Q: What does r²SCAN+rVV10 give for anhydrous magnesium chloride (P-3m1)?
A: The energy per unit area required to peel a layer from the bulk is 11.2 meV/Å², the energy per atom required to isolate a layer from the bulk is 42 meV/atom, the ionisation energy I of the free-standing layer is 8.64 eV, the electron affinity of an isolated layer is 1.62 eV and the monolayer thickness excluding van der Waals radii is 2.74 Å.

Q: What does r²SCAN+rVV10 give for NbSe2 (P-6m2)?
A: The energy per unit area required to peel a layer from the bulk is 14.1 meV/Å², the energy per atom required to isolate a layer from the bulk is 49 meV/atom, the E<sub>exf</sub> (lower-energy stacking) is 22.4 meV/Å² and the ionisation energy I of the free-standing layer is 5.61 eV.